DFT results

Sr2Cu3Al6, (10-10) film, about 13 Å thick (on the ordered crystal's own axes), with Au for the outermost Cu by hybrid DFT (HSE06) -> theoretical VBM–CBM gap 0.00 eV